First-principles data

Calculations on AsSeS [C2/m, no. 12] with r²SCAN+rVV10 shifted to the HSE06 gap yield a long-wavelength refractive index of 3.91, an electronic contribution to the dielectric constant of 15.3, a RI at 589 nm of 5.42, a static electronic birefringence of 1.122, a birefringence value (Δn) at λ = 589 nm of 2.811 and a threshold energy for direct absorption of 1 per micrometer of 1.24 eV.